Simulation summary

compound & space group & case & theory & defect formation energy [eV] \\
\hline
Ba2PdF6 & Cmce & neutral F vacancy, site 16g at 0.08 0.16 0.84, F-rich & r2SCAN & 4.1 \\
Bi4Ge3O12 & I-43d & neutral Bi vacancy, Bi-rich & r2SCAN & 8.0 \\
In2Te & Cmcm & neutral Te vacancy, Te-rich & r²SCAN+rVV10 & 1.8 \\
BaAl2As2 & #14 & neutral missing As atom, site 4e at 0.29 0.12 0.96, As-rich & r²SCAN+rVV10 & 3.2 \\
In3AlN4 & #8 & neutral missing Al atom, Al-rich & r2SCAN & 7.6 \\
AgInTeSe & #24 & neutral missing Ag atom, Ag-rich & r²SCAN+rVV10 & 0.5 \\
ZnC4O4·2H2O & #15 & neutral missing C atom, site 8f at 0.04 0.37 0.34, C-rich & r2SCAN & 1.8 \\
Te2SO7 & #31 & neutral missing O atom, site 4b at 0.14 0.48 0.64, O-rich & r²SCAN+rVV10 & 2.7 \\
MgCdTe2 & #26 & neutral missing Mg atom, Mg-rich & r²SCAN+rVV10 & 4.2 \\
LaP5 & P21/m & neutral La vacancy, site 2e at 0.12 0.25 0.47, La-rich & r2SCAN & 6.2 \\
Sc2Pt3Si2 & #55 & neutral missing Si atom, Si-rich & r2SCAN & 2.7 \\
CaSn(BO3)2 & #148 & neutral missing Sn atom, Sn-rich & r2SCAN & 12.6 \\